r²SCAN run on an extra W atom in hydrogenated amorphous silicon nitride (SiN:H) with 20% H, charge 0, mean over cells' lowest sites (remark: this method missed its lab check; the glass is a bond-switching model) finished: distance from W to its nearest atom = 1.73 Å